First-principles data

crystal, space group, system, functional, result
Sr3Co(CN)3, P63/m, at 300 K, r2SCAN, a-axis lattice thermal conductivity 2.1 W m⁻¹ K⁻¹; κ_lat (b axis) 2.1 W m⁻¹ K⁻¹; phonon thermal conductivity parallel to c 4.3 W m⁻¹ K⁻¹
Cs₂Al₂O₉As₂, "P1̄, No. 2", 300 K, r2SCAN, a-axis lattice thermal conductivity 1.6 W m⁻¹ K⁻¹; κ_lat (b axis) 1.7 W m⁻¹ K⁻¹
Ti2O(PO4)2, P-1, at 300 K, r2SCAN, a-axis lattice thermal conductivity 3.6 W m⁻¹ K⁻¹; κ_lat (b axis) 2.7 W m⁻¹ K⁻¹; phonon thermal conductivity parallel to c 3.9 W m⁻¹ K⁻¹
KVS₂O₈, "C2/m, No. 12", 300 K, r2SCAN+U, κph 2.0 W m⁻¹ K⁻¹; phonon thermal conductivity of the isotopically pure crystal 2.0 W m⁻¹ K⁻¹; lattice thermal conductivity including grain-boundary scattering (100 nm grains) 1.8 W m⁻¹ K⁻¹; phonon thermal diffusivity Dph 1.0 mm²/s; heat-capacity-weighted phonon–phonon linewidth in per cent of frequency 3.3
NASICON-type TlZr₂P₃O₁₂, -, 300 K, r2SCAN, phonon thermal conductivity parallel to c 1.6 W m⁻¹ K⁻¹
Pd(NO3)2, P21/c, at 300 K, r2SCAN+rVV10, a-axis lattice thermal conductivity 1.7 W m⁻¹ K⁻¹; κ_lat (b axis) 3.5 W m⁻¹ K⁻¹; phonon thermal conductivity parallel to c 4.8 W m⁻¹ K⁻¹